formula, system, method, remark, log10 of the uptake rate on Ru(0001) over that on SiOCH (250 °C), log10 of the uptake rate on Ru(0001) over that on SiOCH (350 °C)
pristine Ru(0001) against a methylated amorphous SiO2 model of SiOCH bearing 2.8 Si-CH3 and 1.4 OH groups per nm², "initial uptake of bis(ethylcyclopentadienyl)ruthenium after the inhibitor aniline (100 Pa; a full layer wherever it stays), precursor pressure at the surface 10 Pa", transition-state theory on r2SCAN+rVV10 (no better than guessing on published processes), "this method missed its lab check on sticking probabilities; first steps on ideal surfaces, not a film's selectivity; one patch of a glass that a learned potential made; the slab may have a lower form; this approach missed its lab check on selectivity; uptake on Ru(0001) may be too high; uptake on SiOCH is rough", 18.6, 15.6